Simulation summary

| compound | space group | system | theory | remark | result |
|---|---|---|---|---|---|
| clean (111) facet of bixbyite-structured In$_2$O$_3$ | - | F atom (bonded to 2 In of the surface) of reacted F2 (split into 2 × F (on In)), coverage 0.56 per nm² | HSE06 ΔSCF on r²SCAN+rVV10 geometries | not checked against measurements; other products may be lower | F 1s binding energy minus that of F bonded to F in gaseous F$_2$ -7.99 eV |
| clean Ru(0001) surface | - | F atom (bonded to Ta; F-Ta 1.87 Å) of intact adsorbed TaF5, coverage 0.99 per nm² | RPBE ΔSCF on r²SCAN+rVV10 geometries | not checked against measurements | ΔE$_B$(F 1s) + Φ(adsorbate-free surface), relative to the average over 5 F bonded to Ta in gaseous TaF$_5$ -3.68 eV |
| 4H-silicon carbide | - | carbon antisite on the silicon site adjacent to a fluorine-on-carbon substitution, 4H polytype, charge -3, on the Si site with 4 C at 1.89 to 1.90 Å, atom: F with 1 C at 1.42 Å, part of the defect | PBEsol ΔSCF on r²SCAN geometries | such values missed their lab check, which had only other elements | F 1s binding energy minus that of fluorine substituting for carbon in charge state +1 -3.94 eV |
| rutile (titanium dioxide) | - | fluorine-on-oxygen substitution adjacent to a magnesium-on-titanium substitution, charge -1, atom: F with 1 Mg at 2.01 Å, 2 Ti at 2.09 to 2.11 Å and 1 O at 2.59 Å, part of the defect | r²SCAN ΔSCF | such values missed their lab check, which had only other elements | F 1s binding energy minus that of fluorine substituting for oxygen in charge state +1 -0.05 eV; F 1s initial-state CLS vs. F_O (q = +1) -0.28 eV; final-state relaxation contribution to the F 1s BE shift (reference: F on the O sublattice at charge +1) 0.23 eV |
| OH- and H-passivated Si(100)-2×1 (one of each per dimer, OH lining one side of the row and H the other) | - | F atom (bonded to Si of the surface; one of 3 alike) of reacted ClF3 (split into Cl (on Si) and 3 × F (on Si)), coverage 0.85 per nm² | HSE06 ΔSCF on r²SCAN+rVV10 geometries | not checked against measurements; the surface is metastable, as it has a lower form; other products may be lower | F 1s CLS relative to gas-phase ClF$_3$ (F bonded to Cl, averaged over 3 atoms) -3.56 eV |
| hydroxylated monoclinic HfO$_2$(001) surface (7.6 bridging OH/nm²) | - | F atom (in C4HF6; bonded to C, and to Hf of the surface) of reacted hexafluorobutadiene (turned into C4HF6 (with H from the slab, on Hf and O)), coverage 0.95 per nm² | r²SCAN ΔSCF on r²SCAN+rVV10 geometries | not checked against measurements; other products may be lower | F 1s CLS relative to the F atom bonded to C in gas-phase C$_4$F$_6$, d(F–C) 1.35 Å -1.66 eV; initial-state part of the F 1s shift (relative to F bonded to C in gaseous C4F6, F-C 1.35 Å) 0.13 eV; final-state (screening) part of the F 1s shift (relative to F bonded to C in gaseous C4F6, F-C 1.35 Å) -1.79 eV |
| a-SiO$_2$ (4.1 OH/nm²) | - | F atom (in a molecule with no bond to the surface; bonded to Si; accepting an H bond from O) of intact adsorbed SiMe3F, coverage 0.69 per nm² | HSE06 ΔSCF on r²SCAN+rVV10 geometries | not checked against measurements; one small patch, and a learned potential made the glass; the surface is metastable, as it has a lower form | core-level F 1s binding-energy shift (relative to F bonded to Si in gaseous SiMe3F) -0.18 eV |
| α-alumina | No. 167 | fluorine-on-oxygen substitution adjacent to a hafnium-on-aluminum substitution, charge -2, atom: F with 2 Al at 1.82 to 1.93 Å, 5 O at 2.16 to 2.36 Å and 1 Hf at 2.18 Å, part of the defect | PBEsol ΔSCF on r²SCAN geometries | such values missed their lab check, which had only other elements | F 1s binding energy minus that of fluorine substituting for oxygen in charge state +1 -4.09 eV |